{"compound": "tetragonal TlZnCsCl4", "space_group": "I4mm, #107", "method": "LDA", "electron effective mass [electron masses]": 0.67}
{"compound": "BaNb2O6", "space_group": "C2/m", "system": "-2.4% uniaxial strain along [001], other dimensions held", "method": "G0W0+BSE", "binding energy of the lowest direct exciton [eV]": 0.958, "refractive index at 589 nm with excitons": 2.062}
{"compound": "cubic Cs3OI", "space_group": "Pm-3m, #221", "method": "revTPSS", "volume [Å³ per atom]": 41.4}
{"compound": "trigonal Sn2Ir2Cd", "space_group": "P-3m1, #164", "system": "+1% isotropic strain within the (0001) plane", "method": "CHGNet 0.3.0 (machine-learned potential)", "energy relative to the unstrained cell [meV/atom]": 1.369, "mean in-plane stress, positive in tension [GPa]": 0.980}
{"compound": "rhombohedral MnCaF6", "space_group": "R-3, #148", "system": "+0.5% isotropic strain within the (0001) plane", "method": "PBEsol", "volume [Å³ per atom]": 14.8}
{"compound": "Ti8NbVCo2", "space_group": "I4/mmm", "system": "+3% biaxial strain in the (001) plane", "method": "MACE-MPA-0 (machine-learned potential)", "energy relative to the unstrained cell [meV/atom]": 11.05, "mean in-plane stress, positive in tension [GPa]": 3.734}
{"compound": "tetragonal Ru2MgGe2", "space_group": "I4/mmm, #139", "method": "MACE-MPA-0 (machine-learned potential)", "elastic constant C11 [GPa]": 148.9, "elastic constant C12 [GPa]": 103.7, "elastic constant C13 [GPa]": 90.28, "elastic constant C33 [GPa]": 157.8, "elastic constant C44 [GPa]": -1.64}
{"compound": "tetragonal Ga4Co3V", "space_group": "P4/mmm, #123", "method": "HSE06", "lowest optical phonon at the zone centre (negative if imaginary) [cm⁻¹]": 95.34}
{"compound": "tetragonal AgAu5", "space_group": "P4/mmm, #123", "method": "optB88-vdW", "density of states within about 0.2 eV of the Fermi level [states/eV per atom]": 0.305}
{"compound": "tetragonal Ga3Sc2La", "space_group": "P4/mmm, #123", "system": "+0.8% isotropic strain within the (001) plane", "method": "r2SCAN", "lattice constant a [Å]": 3.496, "lattice constant c [Å]": 10.45, "density [g/cm³]": 5.693, "mean distance to the nearest neighbour [Å]": 2.966, "shortest distance from Ga to its first shell of neighbours [Å]": 2.900, "longest distance from Ga to its first shell of neighbours [Å]": 3.496}
{"compound": "trigonal ordered Sn0.5Si0.5S0.5Se1.5", "space_group": "P3m1, #156", "method": "r²SCAN+D3(BJ)", "formation energy [eV per atom]": -0.42}
{"compound": "ZrMoSi2", "space_group": "Pmm2", "method": "PET-OMAD-S (machine-learned potential)", "formation energy [eV per atom]": -0.43}
{"compound": "TiNb2Cr", "space_group": "P4/mmm", "system": "on the lattice of TiV2Cr", "method": "PBEsol", "density of states within about 0.2 eV of the Fermi level [states/eV per atom]": 1.183, "mean Fermi velocity [10⁵ m/s]": 4.345}
{"compound": "monoclinic CrTa5", "space_group": "C2/m, #12", "system": "-1% strain applied along the [001] axis", "method": "HSE06", "volume [Å³ per atom]": 17.0}
{"compound": "hexagonal ZnTi2N", "space_group": "P63/mmc, #194", "system": "+1.2% strain applied along the [1-100] axis", "method": "r2SCAN", "lowest optical phonon at the zone centre (negative if imaginary) [cm⁻¹]": 84.34}
{"compound": "tetragonal CdAg2I4", "space_group": "I-42m, #121", "method": "PBEsol", "volume [Å³ per atom]": 36.1}